| Formula | Space group | System | Method | Remark | Result |
|---|---|---|---|---|---|
| monoclinic IrSb2 | P21/c, no. 14 | - | r2SCAN+rVV10 | - | formation energy -0.43 eV/atom |
| LaCuO3 | Im-3 | (100) surface | DFT (r2SCAN) | perhaps lowered by a distortion | surface energy 1.46 J/m2 |